Within r2SCAN+rVV10, N2O4 in P2_1/c is found to have a ΔHf of -0.23 eV/atom. Within r2SCAN meta-GGA, AlZn3Sr3 in C2/m is found to have a ΔHf of -0.23 eV/atom.